First-principles data

Formula, Symmetry, Case, Method, Remark, Isotropic ²⁹Si hyperfine coupling a [MHz], Axial ²⁹Si hyperfine coupling b (A∥ = a + 2b) [MHz]
zinc blende Si0.5Ge0.5, F-43m, "substitutional P impurity at the Si site paired with a substitutional P impurity at the Ge site, an ordered alloy, charge +1, spin 1/2, about C3v symmetry, nucleus: Si with 1 P at 2.30 Å and 3 Ge at 2.40 to 2.42 Å, 4.03 Å from the atom with the most spin, mean of 3 alike", r2SCAN on HSE06 geometries, the isotropic part lacks core polarization, 7.35, -0.54
diamond cubic Si, Fd-3m, "interstitial Mn paired with a substitutional Ga impurity, charge 0, spin 2, about Cs symmetry, nucleus: Si with 4 Si at 2.34 to 2.43 Å and 1 Mn at 2.45 Å, 2.45 Å from the atom with the most spin", DD-PBE0 on HSE06 geometries, the isotropic part lacks core polarization, 13.0, 1.23
4H-SiC, P6_3mc, "substitutional B impurity at the C site paired with a substitutional As impurity at the Si site, 4H polytype, charge +1, spin 1/2, on the quasi-cubic site of C and the quasi-cubic site of Si, about C1 symmetry, nucleus: Si with 4 C at 1.88 to 1.90 Å, 4.75 Å from the atom with the most spin", r2SCAN on HSE06 geometries, "probably depends on the cell's size; rough, as it's sensitive to the k-mesh; the isotropic part lacks core polarization", 7.72, -2.76
beta-Si3N4, -, "substitutional B impurity at the Si site paired with a substitutional Al impurity at the Si site, charge -1, spin 1/2, about Cs symmetry, nucleus: Si with 4 N at 1.71 to 1.78 Å, 1.78 Å from the atom with the most spin", DD-PBE0 on HSE06 geometries, the isotropic part lacks core polarization, 29.9, -0.48
quartz (SiO2), P3_221, "interstitial Na paired with a substitutional N impurity at the O site, charge +1, spin 1/2, about C1 symmetry, nucleus: Si with 3 O at 1.59 to 1.63 Å and 1 N at 1.72 Å, 1.72 Å from the atom with the most spin", r2SCAN on HSE06 geometries, the isotropic part lacks core polarization, 39.8, 0.32
hafnon (HfSiO4), -, "missing O atom paired with a substitutional P impurity at the Si site, charge 0, spin 1/2, about Cs symmetry, nucleus: Si with 4 O at 1.62 to 1.63 Å, 3.59 Å from the atom with the most spin", r2SCAN on HSE06 geometries, this charge is never the stable one; the isotropic part lacks core polarization, -40.0, -1.14
monoclinic HfO2, P2_1/c, "substitutional Si impurity at the Hf site paired with a substitutional S impurity at the O site, charge -1, spin 1/2, on the O site with 4 Hf at a mean 2.20 Å, about C1 symmetry, nucleus: Si with 3 O at 1.66 to 1.70 Å and 1 S at 2.26 Å, part of the defect and with the most spin", r2SCAN on HSE06 geometries, this charge is never the stable one; the isotropic part lacks core polarization, -1235, -38.0